DFT results

HSE06 gives a hydrogen interstitial defect neighboring a hydrogen interstitial defect in α-quartz GeO2 in P3_121 (charge +1, spin 1/2, about C1 symmetry, nucleus: Ge with 4 O at 1.74 to 2.19 Å, with the most spin) (remark: this charge is never the stable one; the isotropic part lacks core polarization) an isotropic ⁷³Ge hyperfine coupling a of -904 MHz and an axial ⁷³Ge hyperfine coupling b (A∥ = a + 2b) of -14.4 MHz. HSE06 gives C on Ge's site next to a vacancy of Ge in diamond-cubic Ge in Fd-3m (at the measured lattice, charge -3, spin 1/2, about Cs symmetry, nucleus: Ge with 3 Ge at 2.50 to 2.51 Å, 4.12 Å from the atom with the most spin, mean of 2 alike) (remark: the isotropic part lacks core polarization) an isotropic ⁷³Ge hyperfine coupling a of -8.95 MHz and an axial ⁷³Ge hyperfine coupling b (A∥ = a + 2b) of -0.36 MHz.